DFT results

When BaGd2Se4 (space group Fd-3m) is calculated with r²SCAN, the volume per atom is 34.7 Å3/atom.